r²SCAN+rVV10 gives Cu2BeSiTe4 (space group No. 121) a crystal density of 5.65 g/cm^3, an E_compound − E_competing phases of 33 meV per atom and an energy of cohesion of 3.54 eV/atom.

r²SCAN gives Li8CaCd4 (space group No. 139) a crystal density of 3.32 g/cm^3, an E_compound − E_competing phases of 25 meV per atom, an energy of cohesion of 1.65 eV/atom and an electronic DOS g(EF) of 0.44 per eV per atom.

When SnO2 (P42/mnm) is measured, the cohesive energy is 1381.1 kJ/mol (standard enthalpy of atomisation at 298 K). When SnO2 (cassiterite (rutile type), P42/mnm) is measured, the density is 6.8 g/cm³. r²SCAN gives alpha-PbO2-type SnO2 (space group No. 60) a crystal density of 7.03 g/cm^3 and an energy of cohesion of 4.83 eV/atom.

r²SCAN predicts that K2MnSe2 (space group Ibam) has a crystal density of 3.22 g/cm^3, an E_compound − E_competing phases of -39 meV per atom and an energy of cohesion of 3.30 eV/atom.